Simulation summary

polar o-phase (Pca21) HfO2 (111) film with 5 layers of metal ions and vacuum on both sides, bulk P along [001], H2O surface density of 5 per 45 Å² on each of the two faces / LDA on r2SCAN+rVV10 geometries (remark: not checked against measurements; includes the effect of the field from its faces' net charge) / surface excess energy per unit area relative to the parent crystal and gaseous H2O at 0 K, averaged over both sides -0.934 J/m^2 / energy with respect to the bulk monoclinic (P21/c) phase and isolated H2O at 0 K -213.2 meV per cation
polar o-phase (Pca21) ZrO2 (111) film with 2 layers of metal ions and vacuum on both sides, bulk P along [001], H2O surface density of 4 per 46 Å² on each of the two faces / r2SCAN on r2SCAN+rVV10 geometries (remark: not checked against measurements; includes the effect of the field from its faces' net charge) / surface excess energy per unit area relative to the parent crystal and gaseous H2O at 0 K, averaged over both sides -0.305 J/m^2 / energy with respect to the bulk monoclinic (P21/c) phase and isolated H2O at 0 K -167.8 meV per cation
a free-standing (111) film of 5 cation layers cut from polar orthorhombic (Pca21) Hf0.5Zr0.5O2, polar axis c, Hf and Zr in alternate planes, bare / LDA on r2SCAN+rVV10 geometries (remark: not checked against measurements; includes the effect of the field from its faces' net charge) / surface excess energy per unit area relative to the parent crystal, averaged over both sides 1.590 J/m^2 / energy with respect to the bulk monoclinic (P21/c) phase 493.8 meV per cation